DFT results

tetragonal barium tantalum titanium oxide Ba2TaTiO6 in No. 123
functional: MACE-MPA-0 (machine-learned potential)
C44: 88.73 GPa
Poisson's ratio from the Hill-averaged bulk and shear moduli: 0.251
polycrystalline longitudinal elastic wave velocity vl: 6.017 km/s
polycrystalline transverse sound velocity: 3.468 km/s
θD from the mean sound velocity: 477.8 K

BaFeIrO6 in P312, at 1.5 GPa
functional: CHGNet 0.3.0 (machine-learned potential)
C44: 20.25 GPa
Poisson's ratio from the Hill-averaged bulk and shear moduli: 0.372
polycrystalline longitudinal elastic wave velocity vl: 3.947 km/s
polycrystalline transverse sound velocity: 1.780 km/s
θD from the mean sound velocity: 241.9 K